First-principles data

Lu2InSn3O6 [C2/m]
functional: r2SCAN
d_min(O–first shell): 2.199 Å
maximum first-shell O–neighbour separation r_max: 2.295 Å

NiNbVO6 [P1]
functional: vdW-DF-C09
largest local magnetic moment (spin contribution): 1.532 μB

Cs2GeCl5I [I4mm], +1.5% biaxial strain in the (110) plane, other dimensions held
functional: PBEsol
lowest zone-center optical phonon frequency (negative if imaginary): 29.63 cm-1

Ga6P2As3Sb [P-4m2]
functional: GFN1-xTB (tight binding)
mean atomic volume: 24 A^3/atom